DFT results

Within r²SCAN, Ac2 Mg1 O6 Si1 (Fm-3m) is found to have an enthalpy of formation of -3.43 eV per atom.
CuAsO4 (Cmmm) was studied in r²SCAN+U+rVV10, where its enthalpy of formation equals -0.98 eV per atom.